Simulation summary

Q: What does r²SCAN+rVV10 give for Fe₄PtPd [F4̄3m] (+2% [001] uniaxial strain, lateral dimensions fixed)?
A: The net moment is 2.00 μB per atom.

Q: What does DFT-HSE06 give for Fe₂Ni₉Sn [P4/mmm]?
A: The net moment is 1.14 μB per atom.

Q: What does DFT-HSE06 give for Mn2Fe4CoNi5 [Pmm2] (+0.5% uniaxial strain along [010])?
A: The net moment is 2.01 μB per atom.

Q: What does DFT-HSE06 give for NaTbO₂ [I4₁/amd]?
A: The net moment is 1.50 μB per atom.

Task: estimate the DFT-PBEsol result for MgRhCo2C [P4/mmm] (+0.75% biaxial strain in the (001) plane).
Answer: net moment 0.20 μB per atom

Q: What does DFT-r2SCAN give for MgCo₆GaC₂ [Fm3̄m] (ferromagnetic configuration)?
A: The net moment is 0.56 μB per atom.

Q: What does DFT-PBEsol give for NbVF₆ [I4/mmm] (+2% equibiaxial strain in (110))?
A: The net moment is 0.00 μB per atom.

Task: estimate the rev-vdW-DF2 result for VMo3Se7Te [P3m1].
Answer: net moment 0.07 μB per atom

Q: What does DFT-r2SCAN give for K₂CrSiO₅ [Pmmn]?
A: The net moment is 0.22 μB per atom.

Task: estimate the TASK result for Rb₂MnI₄ [I4/mmm] (remark: not the ground state).
Answer: net moment 0.71 μB per atom

Task: estimate the DFT-PBEsol result for K₂NiBr₄ [I4/mmm].
Answer: net moment 0.07 μB per atom

Q: What does N12 give for FePt2Zn [P4/mmm]?
A: The net moment is 0.84 μB per atom.

Task: estimate the AM05 result for MnNi₃ [P6₃/mmc].
Answer: net moment 1.11 μB per atom
As measured, MnNi3 (phase not stated) has a saturation moment per atom of 1.02 μB.

Q: What does DFT-r2SCAN give for MnNbO₃ [R3̄]?
A: The net moment is 0.80 μB per atom.

Task: estimate the DFT-HSE06 result for Ti₂Cu₃ [P4/nmm] (+2.4% equibiaxial strain in (001)).
Answer: net moment 0.09 μB per atom

Q: What does HSE12s give for MnTiF₆ [P1̄]?
A: The net moment is 0.00 μB per atom.

Q: What does DFT-r2SCAN give for Ni2In-type MnFeGe [P6₃/mmc]?
A: The net moment is 1.95 μB per atom.

Q: What does DFT-r2SCAN give for FeRh₅Ni₂ [I4/mmm]?
A: The net moment is 0.89 μB per atom.

Q: What does DFT-r2SCAN give for Fe₂ZrSn₂ [I4/mmm]?
A: The net moment is 1.10 μB per atom.

Task: estimate the SCAN result for RuTiTaO6 [P42nm] (remark: doubtful: the run may have ended in a false, metastable or unconverged electronic or spin state).
Answer: net moment 0.02 μB per atom

Q: What does DFT-PBEsol give for InV₄Cu₃O₁₂ [Im3̄]?
A: The net moment is 0.07 μB per atom.

Q: What does DFT-PBEsol give for CdVF₆ [Fm3̄m] (AFM, alternating (111) planes)?
A: The net moment is 0.00 μB per atom.

Q: What does DFT-r2SCAN give for PbMn2Cl6 [P-31m] (+2% uniaxial strain along [0001], other dimensions held)?
A: The net moment is 1.11 μB per atom.

Q: What does DFT-r2SCAN give for UCo₅Si₃ [P4/mmm] (remark: doubtful: it relaxed to a cell whose proportions differ from the given one's by over 8%)?
A: The net moment is 0.45 μB per atom.

Q: What does DFT-PBEsol give for MnCo₃Ga₂ [P3̄m1] (pressurized to 6 GPa)?
A: The net moment is 0.71 μB per atom.

Q: What does DFT-PBEsol give for HfFe₆Ge₆ [P6/mmm]?
A: The net moment is 0.60 μB per atom.

Q: What does DFT-PBEsol give for Fe3PtNi4 [C2/m] (-3% biaxial strain in the (010) plane)?
A: The net moment is 1.38 μB per atom.

Q: What does DFT-PBEsol give for Li₄RhO₄ [I4/m]?
A: The net moment is 0.33 μB per atom.

Q: What does vdW-DF2 give for MgFePd₆ [Cmcm]?
A: The net moment is 0.53 μB per atom.

Task: estimate the BLYP result for Cs₂OsCl₂Br₄ [I4/mmm].
Answer: net moment 0.22 μB per atom

Q: What does DFT-PBEsol give for hexagonal Mn₅Ge₃ (-2.4% equibiaxial strain in (0001))?
A: The net moment is 1.47 μB per atom.
Experimentally, unstrained Mn5Ge3 (Mn5Si3 type, P63/mcm) has a saturation moment per atom of 1.56 μB.

Task: estimate the B1WC result for PbVO₃ [P2₁/m].
Answer: net moment 0.20 μB per atom